Computed values

Task: estimate the HSE06 hybrid DFT result for La replacing Hf next to S replacing O in monoclinic hafnium(IV) oxide (P21/c, No. 14) (remark: the host may rearrange around La_Hf–S_O(+7); La_Hf–S_O(+7) may not be converged; the host may rearrange around La_Hf(+1); the host may rearrange around S_O(+6); S_O(+6) may not be converged; a level of La_Hf–S_O may be missing).
Answer: binding energy of the complex (> 0 is attractive) for La_Hf (q = +1) + S_O (q = +6) -> (La_Hf–S_O) (q = +7) 1.10 eV